Calculated properties

Q: What does PBE give for Y2O2Se (P-3m1, No. 164) (+2% uniaxial strain along [0001], other dimensions held)?
A: The directional harmonic mean hole mass ⟨1/mh*⟩⁻¹ is 0.633 m0, the total energy per atom referenced to zero strain is 3.841 meV per atom and the applied uniaxial stress (σ > 0 for tension) is 3.619 GPa.

Q: What does PBE+D3(BJ) give for ordered In0.5Al0.5P0.5As0.5 (P3m1, No. 156) (remark: doubtful: it includes the strain energy of another functional's geometry)?
A: The enthalpy of formation is -0.3 eV/atom.